r2SCAN predicts that LiNaO$_3$Si (P2$_1$, monoclinic) has a net magnetic moment of 0.0 μB/atom.

r2SCAN+D4 gives PICl6 (P1) a net magnetic moment of 0.0 μB/atom.

PBE gives GeLi$_8$Mg (P4/nmm, tetragonal) a net magnetic moment of 0.0 μB/atom.

r2SCAN predicts that FeZrF6 (R-3) has a net magnetic moment of 0.0 μB/atom.

PBE gives strontium nitride bromide (R-3m, rhombohedral) a net magnetic moment of 0.0 μB/atom.

r2SCAN predicts that cesium carbonate (P6$_3$/mmc, hexagonal) has a net magnetic moment of 0.0 μB/atom.

r2SCAN gives AlLiO$_4$Si (I-4, tetragonal) a net magnetic moment of 0.0 μB/atom.

PBE predicts that Cl$_4$Cs$_2$O$_2$Os (C2/m, monoclinic) has a net magnetic moment of 0.0 μB/atom.

PBE predicts that MoF3 (R-3c) has a net magnetic moment of 0.0 μB/atom.

PBE predicts that CsPS$_4$Sr (P2$_1$/m, monoclinic) has a net magnetic moment of 0.0 μB/atom.

r2SCAN gives Zr4Ir4Si7 (I4/mmm) a net magnetic moment of 0.0 μB/atom.

r2SCAN+D3 predicts that ullmannite-type BiIrS has a net magnetic moment of 0.0 μB/atom.

HSE06 gives NaPS$_2$ (Cc, monoclinic) a net magnetic moment of 0.0 μB/atom.

r2SCAN+U predicts that Ba$_2$IrNiO$_6$ (C2/m, monoclinic) has a net magnetic moment of 0.0 μB/atom.

r2SCAN gives Ba3Y2Th3O12 (P-3m1) a net magnetic moment of 0.0 μB/atom.

r2SCAN predicts that BeMn$_2$ (I4/mcm, tetragonal) has a net magnetic moment of 0.0 μB/atom.